DFT results

monoclinic Ni3Co2 [C2/m, No. 12] / r2SCAN / polycrystalline longitudinal elastic wave velocity vl: 6.250 km s⁻¹ / polycrystalline transverse sound velocity: 3.396 km s⁻¹ / Debye temperature ΘD from the average sound velocity: 513.4 K
CuTiZr2, slab cut parallel to the (110) plane, around 11 Å in thickness / LDA / density of states within about 0.2 eV of the Fermi energy: 1.313 states/eV per atom
(010) orthorhombic dibarium silicide surface [Pnma, No. 62], 5.3 Å thick film / WC / VBM depth below vacuum: 0.24 eV
SrY3In2 [Pmc21] / PBEsol / compression modulus: 45 GPa
triclinic SnAgFrCl5F [P1, No. 1] / r2SCAN+SOC (remark: doubtful) / hole effective mass (harmonic mean over directions): 7.674 m_0
RhCu2Al3 [P4/mmm], (101) surface, 11.4 Å film / r2SCAN / average nearest-neighbor distance ⟨dNN⟩: 2.512 Å / z_max − z_min of the slab's atomic positions: 10.24 Å / min. internuclear distance: 2.444 Å
trigonal V2Nb2Ta3N7 [P3m1, No. 156], bismuth incorporated on the tantalum sublattice (Bi_Ta) (site 3 of 3), 8.33% Bi doping / r2SCAN / lattice parameter a: 2.907 Å / unit-cell parameter c: 19.81 Å / avg. dopant–NN distance (6 neighbors): 2.389 Å / ΔV_atom/V_atom: 1.397 %
Na2YAgI6 [R3], neutral I vacancy (4-fold site), 30-atom cell / PBEsol / total magnetic moment per cell: 1 μ_B / maximum site-projected spin moment: 0.224 μ_B
GeSi3 [I-42d], (110) surface, 15.5 Å film, hydrogen-capped / LAK / VBM depth below vacuum: 4.78 eV
rhombohedral CdCaC2O6 [R-3, No. 148], silver incorporated on the calcium sublattice (Ag_Ca), site fraction 1/4 / PBEsol+SOC / total magnetic moment per cell: 0.993 μ_B / maximum site-projected spin moment: 0.361 μ_B / magnitude of the largest atomic orbital magnetic moment: 0.080 μ_B
rock-salt indium(III) arsenide, selenium incorporated on the arsenic sublattice (Se_As), site fraction 1/16 / PET-OMAD-S (machine-learned potential) / energy of substitution: -0.96 eV
trigonal V10Si6C [P-31m, No. 162], neutral carbon on the silicon site (C_Si), 34-atom cell, chemical potentials of the pure elements / HSE06 (remark: doubtful: it includes the strain energy of another functional's geometry) / ΔEf: 2.28 eV
(11-20) rhombohedral PbPdF6 surface [R-3m, No. 166], 7.3 Å thick film / HSE12s / VBM depth below vacuum: 10.58 eV
monoclinic SnGaBa2As [P2_1/m, No. 11] / WC (remark: doubtful: it includes the strain energy of another functional's geometry) / ΔHf: -0.85 eV per atom
(100) monoclinic WTa2Zr2C5 surface [C2/m, No. 12], 4.6 Å thick film / HSE06 / work function φ: 4.76 eV
(100) orthorhombic Bi2Co2TaSc surface [Pmn2_1, No. 31], 8.6 Å thick film / r2SCAN / computed lowest direct band-gap energy E_dir: 0.279 eV
monoclinic TaHfSeTeS2 [Pm, No. 6] / BEEF-vdW / density of states within about 0.4 eV of the Fermi energy: 0.429 states/eV per atom
cubic sodium nitride [Pm-3m, No. 221], phosphorus incorporated on the nitrogen sublattice (P_N), site fraction 1/8 / r2SCAN (remark: doubtful) / energy of substitution: -1.51 eV
trigonal Sn2S3Se [P3m1, No. 156], chlorine incorporated on the sulfur sublattice (Cl_S) (site 4 of 6), site fraction 1/18 / r2SCAN+D3(BJ) (remark: doubtful) / energy of substitution: -0.10 eV
orthorhombic Sn3Cu4AuLa2 [C222, No. 21], iron incorporated on the copper sublattice (Fe_Cu) (site 1 of 3), site fraction 1/12 / r2SCAN / lattice parameter a: 6.338 Å / b lattice parameter: 6.381 Å / unit-cell parameter c: 10.38 Å / avg. dopant–NN distance (4 neighbors): 2.605 Å / ΔV_atom/V_atom: 0.319 %
Pd2Ge [I4/mmm] / PBEsol / ΔHf: -0.47 eV per atom
MgCdS2 [P3m1], Mn substituting for Cd (site 2 of 3), 1 in 9 / r2SCAN / lattice parameter a: 4.082 Å / unit-cell parameter c: 19.81 Å / avg. dopant–NN distance (4 neighbors): 2.419 Å / ΔV_atom/V_atom: -0.864 %
(110) tetragonal Pt5Fe surface [P4/mmm, No. 123], 3.9 Å thick film / PBEsol / surface energy γ: 2.35 J m-2
tetragonal InRu2Ta [P4/mmm, No. 123] / r2SCAN+rVV10 / volume per atom: 15.9 Å3/atom